DFT results

HSE06 on r2SCAN geometries run on InGaZnO₄ with an amorphous structure, O atom (bonded to 1 In, 1 Ga and 2 Zn; 2.85 Å from the defect) at an O vacancy holding one H (charge -1; as H on metal; the missing O was bonded to 2 In, 1 Ga and 1 Zn; nearest metals Zn at 1.6 Å, Ga at 2.2 Å, In at 2.4 Å, Ga at 3.1 Å and In at 3.3 Å) (remark: such values missed their lab check; a learned potential made the glass; metals trap two of the electrons, and in HSE06 such forms are almost never as stable as charge +1) finished: C_Q(¹⁷O) = 2.64 MHz